Computed values

ErCu3Fe4O12 in Im-3, (100) surface, ending in half a plane of Fe over 2 O / r²SCAN+U / surface energy 1.82 J/m²